Computed values

PBEsol predicts that Ga2AlSb2As (Imm2) (remark: without LO-TO splitting) has a highest zone-center phonon frequency of 325 cm⁻¹.

PBEsol predicts that cubic scandium gallium oxide Sc3GaO (Pm-3m, No. 221) (fixed Sc3AlO cell) (remark: without LO-TO splitting) has a highest zone-center phonon frequency of 509 cm⁻¹.

PBEsol predicts that TiNbNi (Ima2) (remark: without LO-TO splitting) has a highest zone-center phonon frequency of 329 cm⁻¹.

PET-OMAD-S (machine-learned potential) predicts that tetragonal Nb-Pt compound Nb2Pt (P4/nmm, No. 129) (remark: without LO-TO splitting) has a highest zone-center phonon frequency of 214 cm⁻¹.